Simulation summary

compound; space group; system; functional; remark; result
α-cristobalite SiO2(101) with 4.9 single silanols per nm²; -; "reaction O-AlCl2* + H2O2 → O-AlCl(OOH)* + HCl (co-reactant's ligand exchange; following O-H* + AlCl3 → O-AlCl2* + HCl; the grafted Al is bonded to one O and one OH of the surface), 1.63 nm² cell"; r2SCAN+rVV10; -; "ε_HOMO of the starting slab relative to the vacuum level -8.35 eV; lowest unoccupied energy level of the starting slab with respect to vacuum -1.95 eV; change in the slab's outward dipole per supercell on going from the initial surface to the saddle point 0.32 e Å"
HZO; No. 7; scandium–magnesium defect pair (Sc_Hf–Mg_Hf), ordered alloy, lowest-energy configuration for each charge state; HSE06; not checked against measurements; "Ω_rel for q = -1 with E_F at the valence-band maximum 3.2 Å^3; ΔV_rel (q = -1, E_F = E_C) 1.5 Å^3; slope of defect formation energy vs. (001) biaxial tensile strain, charge state -1, Fermi level at VBM 24 meV/%; rate of change of formation energy with axial tensile strain, stress applied along [100] only, charge -1, electron chemical potential at the valence band maximum 72 meV/%"
the reaction SiF2CH3* → SiFCH3* + F* on Mo/Si-terminated tetragonal MoSi2(110); -; -; harmonic transition-state theory on optB88-vdW//rev-vdW-DF2; the same calculation in rev-vdW-DF2 missed its lab check on barriers; "log₁₀ of the forward rate constant k_f (s⁻¹) at 200 °C 6.2; log₁₀ of the forward rate constant k_f (s⁻¹) at 300 °C 7.4; log₁₀ of the forward rate constant k_f (s⁻¹) at 400 °C 8.2; lg(k_rev/s⁻¹) at 300 °C, site-normalised, unit coverages 11.7"
a 5-atom Re cluster on bare monoclinic HfO2(-111); -; lowest form found, unreacted with the surface; r2SCAN+rVV10; "this method missed its lab check; rests on an intact structure that is metastable against reacting with the surface"; "E_b/n relative to isolated adatoms (positive = attractive) 3.03 eV; energy to remove one atom from the cluster as an isolated adatom 4.25 eV; ΔE of fission into supported clusters of size 3 and 2 5.05 eV"